{"formula": "LaSbOSe₂", "sg": "P2₁/m, No. 11", "xc": "the study of doping limits (r2SCAN+rVV10, against HSE06's band edges)", "n-type Fermi-level limit below EC [eV]": -0.58, "VBM-referenced Fermi energy at the hole-doping limit [eV]": -0.78}
{"formula": "Tm₃S₄", "sg": "Cmmm, No. 65", "xc": "r2SCAN", "ΔHf [eV/atom]": -2.37}
{"formula": "AlCu₃Ti", "sg": "P2₁/m, No. 11", "xc": "r2SCAN", "surface energy weighted by Wulff facet area fractions [J m-2]": 1.728, "Wulff area fraction of the main facet family [%]": 14, "flatness of the Wulff construction": 1.1, "elongation of the equilibrium crystal shape": 1.05, "sphericity (Wulff construction)": 0.95, "E_form (5 nm NP) [eV/atom]": 0.001}
{"formula": "SmSbO₄", "sg": "P2₁/c, No. 14", "xc": "r2SCAN", "ΔHf [eV/atom]": -2.58}
{"formula": "WYN₃", "sg": "C2/c, No. 15", "case": "Fe_Y", "xc": "r2SCAN, against HSE06's band edges", "donor CTL below the CB minimum [eV]": 2.77, "acceptor ionization energy ΔEA from the valence band edge [eV]": 2.18, "depth ΔE of the deepest defect level from the closer of Ec and Ev [eV]": 1.20}
{"formula": "Ti₂Ba₃O₇", "sg": "I4/mmm, No. 139", "case": "(0 0 1)-oriented surface", "xc": "r2SCAN+rVV10", "IP [eV]": 3.43}
{"formula": "AuSbS", "sg": "Pnma, No. 62", "case": "(0 1 0)-oriented surface", "xc": "r2SCAN", "γ_surf [J m-2]": 0.08}
{"formula": "Ni₇Cr₃", "sg": "C2/m, No. 12", "case": "(1 1 0)-oriented surface", "xc": "r2SCAN", "workfunction [eV]": 4.49}
{"formula": "NiZr₃N", "sg": "Cmcm, No. 63", "case": "(1 3 0)-oriented surface", "xc": "r2SCAN", "F adsorption energy (r2SCAN) [eV]": -2.831}
{"formula": "Bi2SnS4", "sg": "R-3m", "expt.": "Bi2SnS4 (hexagonal): band gap = 0.54 eV", "xc": "HSE06+D3", "calculated band gap [eV]": 0.91}
{"formula": "InBiO₄", "sg": "Cmmm, No. 65", "case": "(0 1 0)-oriented surface", "xc": "r2SCAN", "γ_surf [J m-2]": 0.63}
{"formula": "Cd4ZnSe5", "sg": "R3m", "xc": "r2SCAN", "total magnetic moment per atom [Bohr magnetons per atom]": 0.00}